AlN(10-10), with one F on each top Al and one H on each top N, Cl atom (bonded to Hf; one of 4 alike) of intact adsorbed HfCl4, surface coverage 1.08 nm⁻² / PBEsol ΔSCF on r²SCAN+rVV10 geometries (remark: its lab check passed, but had no case like this) / Cl 2p3/2 binding energy (referenced to the vacuum level of the adsorbate-free surface, calibrated to one measured line): 204.44 eV
β-Si3N4(0001) surface with 6.0 NH2 and 6.0 NH groups per nm², Cl atom (bonded to Ge; Cl-Ge 2.37 Å; one of 2 alike) of intact adsorbed GeCl4, surface coverage 0.67 nm⁻² / PBEsol ΔSCF on r²SCAN+rVV10 geometries (remark: its lab check passed, but had no case like this; a bond of the surface opens) / Cl 2p3/2 binding energy (referenced to the vacuum level of the adsorbate-free surface, calibrated to one measured line): 201.67 eV
am-Al2O3 with a surface OH concentration of 7.2 per nm², Cl atom (in Cl2Si; bonded to Si; one of 2 alike) of reacted SiCl2 (turned into Cl2HOSi (with OH from the slab, on Al)), surface coverage 0.90 nm⁻² / r²SCAN ΔSCF on r²SCAN+rVV10 geometries (remark: its lab check passed, but had no case like this; one small patch, and a learned potential made the glass; the surface is metastable, as it has a lower form; other products may be lower) / Cl 2p3/2 binding energy (referenced to the vacuum level of the adsorbate-free surface, calibrated to one measured line): 204.23 eV
bare Mo(110) slab, Cl atom (in Cl3Ta; bonded to Ta, and to 2 Mo of the surface) of reacted TaCl5 (split into Cl3Ta (on Mo) and 2 × Cl (on Mo)), surface coverage 0.89 nm⁻² / PBEsol ΔSCF on r²SCAN+rVV10 geometries (remark: its lab check passed, but had no case like this; other products may be lower) / chlorine 2p3/2 electron binding energy below the Fermi level after calibration against a single experimental peak: 199.54 eV
clean cubic TaN(100) in a distorted geometry, Cl atom (bonded to Ta of the surface; Cl-surface Ta 2.35 Å) of reacted Cl2 (split into 2 × Cl (on Ta)), surface coverage 0.65 nm⁻² / r²SCAN ΔSCF on r²SCAN+rVV10 geometries (remark: its lab check passed, but had no case like this; the thin slab distorts; the surface is metastable, as it has a lower form; the slab is probably too thin, so it may be 0.4 eV off; other products may be lower) / chlorine 2p3/2 electron binding energy below the Fermi level after calibration against a single experimental peak: 199.09 eV
hydroxylated monoclinic HfO2(-111), with 2.3 terminal OH and 2.3 bridging OH per nm², Cl atom (bonded to Hf of the surface; accepting an H bond from O) of reacted SiMe3Cl (split into C3H9Si (on O) and Cl (on Hf)), coverage 0.76 per nm² / HSE06 ΔSCF on r²SCAN+rVV10 geometries (remark: its lab check passed, but had no case like this; other products may be lower) / Cl 2p3/2 binding energy (referenced to the vacuum level of the adsorbate-free surface, calibrated to one measured line): 203.20 eV
Si(111) surface with each outermost Si atom capped by one H atom, Cl atom (in Cl2HMoO2; bonded to Mo; one of 2 alike) of reacted MoO2Cl2 (split into Cl2MoO (on H and Si) and O (on Si)), surface coverage 0.87 nm⁻² / r²SCAN ΔSCF on r²SCAN+rVV10 geometries (remark: its lab check passed, but had no case like this; other products may be lower) / Cl 2p3/2 binding energy (referenced to the vacuum level of the adsorbate-free surface, calibrated to one measured line): 202.20 eV
adsorbate-free CoSi2(111) cut to expose an intact Si-Co-Si sandwich layer, Cl atom (in Cl3Hf; bonded to Hf) of reacted HfCl4 (split into Cl3Hf (on Co and Si) and Cl (on Co and Si)), surface coverage 0.91 nm⁻² / RPBE ΔSCF on r²SCAN+rVV10 geometries (remark: its lab check passed, but had no case like this; other products may be lower) / chlorine 2p3/2 electron binding energy below the Fermi level after calibration against a single experimental peak: 198.34 eV
O-terminated TiN(111) (1 ML of O on the sites of the next N layer, with H on one third of the O atoms), Cl atom (in Cl3Hf; bonded to Hf; one of 3 alike) of the adsorbed product of the step O-H* + HfCl4 → O-HfCl3* + HCl, surface coverage 1.08 nm⁻² / PBEsol ΔSCF on r²SCAN+rVV10 geometries (remark: its lab check passed, but had no case like this; an idealized termination; the product may have lower forms) / chlorine 2p3/2 electron binding energy below the Fermi level after calibration against a single experimental peak: 198.54 eV
α-cristobalite SiO2(101) surface with 4.9 single silanol groups per nm², Cl atom (in Cl3HHfInO2; bonded to Hf; accepting 2 H bonds from O) of the adsorbed product of the step In-O-H* + HfCl4 → In-O-HfCl3* + HCl (earlier: InMe3 binds at O-H and loses Me as CH4, then H2O replaces the grafted group's Me with OH, releasing CH4 (twice)), surface coverage 0.61 nm⁻² / HSE06 ΔSCF on r²SCAN+rVV10 geometries (remark: its lab check passed, but had no case like this; the product may have lower forms) / Cl 2p3/2 binding energy (referenced to the vacuum level of the adsorbate-free surface, calibrated to one measured line): 204.95 eV
bare Cu(111) slab, Cl atom (bonded to 3 Cu of the surface) of the adsorbed product of the step MoOCl4 → MoOCl3* + Cl*, surface coverage 1.14 nm⁻² / r²SCAN ΔSCF on r²SCAN+rVV10 geometries (remark: its lab check passed, but had no case like this; may be in another magnetic state; the product may have lower forms) / chlorine 2p3/2 electron binding energy below the Fermi level after calibration against a single experimental peak: 198.10 eV
bare Ru(0001) slab, Cl atom (bonded to Si, and to Ru of the surface) of intact adsorbed SiMe3Cl, surface coverage 0.99 nm⁻² / RPBE ΔSCF on r²SCAN+rVV10 geometries (remark: its lab check passed, but had no case like this; at best metastable, as a reacted form is lower) / chlorine 2p3/2 electron binding energy below the Fermi level after calibration against a single experimental peak: 199.74 eV